DFT results

1. amorphous In-Zn oxide (In:Zn = 1:3), O atom (neighbours Zn at 1.97 Å (which has 4 O), In at 2.04 Å (4 O), In at 2.10 Å (6 O); 2.36 Å from the defect) at interstitial H (charge -1; as H on metal; nearest metals Zn at 1.6 Å, Zn at 1.7 Å, Zn at 2.0 Å, Zn at 2.6 Å and Zn at 3.4 Å): LAK ΔSCF on r2SCAN geometries (remark: not checked against measurements; a learned potential made the glass; usually not the lowest form at this charge; without the cell's charged background, about 0.2 eV higher per unit of positive charge) core-electron binding energy shift ΔCEBE of O 1s from the O mean in the defect-free film -0.49 eV